Simulation summary

Q: What does PBEsol+SOC give for alpha-Zr (space group P63/mmc)?
A: The electronic DOS in a window of about ±0.2 eV centered on the Fermi energy is 1.020 states/eV per atom and the average Fermi velocity is 3.310 10⁵ m/s.

Q: What does DFT (PBEsol) give for monoclinic ordered CaBr1.5Cl0.5 (space group Pm, #6) (+2.4% uniaxial strain along [001], other dimensions held)?
A: The hole conductivity effective mass (directional harmonic mean) is 1.539 m0, the strain-induced change in total energy is 1.384 meV per atom and the uniaxial stress σ (positive in tension) is 0.776 GPa.